According to DFT-r2SCAN, KMoO3 (Pm-3m) has a compression modulus of 209 GPa.
At the r2SCAN+rVV10 level, CsTe4 (P2_1/c, #14) shows a compression modulus of 18 GPa.
According to DFT-PBEsol, SnGe2Si (I-42d, #122) has a compression modulus of 66 GPa.
At the DFT-r2SCAN level, Pd6YSr (P4/mmm, #123) shows a compression modulus of 111 GPa.
According to r2SCAN+rVV10, AlAg5Te4 (P1, #1) has a compression modulus of 38 GPa.
At the DFT-r2SCAN level, SrFe2Ni3 (P6/mmm) shows a compression modulus of 118 GPa.
According to DFT-r2SCAN, Ti2CrC3 (P63/mmc) has a compression modulus of 267 GPa.
At the r2SCAN+U level, HfNiO3 (R-3, #148) shows a compression modulus of 181 GPa.
At the DFT-r2SCAN level, Ag2NiY2 (I4/mmm, #139) shows a compression modulus of 85 GPa.
According to DFT-r2SCAN, Al7Cu16Sc6 (Fm-3m, #225) has a compression modulus of 118 GPa.
At the DFT-r2SCAN level, CoFe2 (P-3m1, #164) shows a compression modulus of 199 GPa.
At the r2SCAN+rVV10 level, NbPdTe5 (Cmcm) shows a compression modulus of 35 GPa.
According to DFT-r2SCAN, Sn2InZr2Y3 (Cmcm, #63) has a compression modulus of 77 GPa.
According to DFT-r2SCAN, Ga12ReTb4 (Im-3m, #229) has a compression modulus of 91 GPa.
According to DFT-r2SCAN, Al7Ti (Fm-3m, #225) has a compression modulus of 102 GPa.
According to r2SCAN+rVV10, CsCuS (Pnma) has a compression modulus of 32 GPa.